orthorhombic TaCr4NbC6 (Pmmm) by DFT-LDA (remark: doubtful: it includes the strain energy of another functional's geometry) → energy of mixing from Ta5NbC6 and Cr5NbC6 in the Pmmm structure 37.55 meV/atom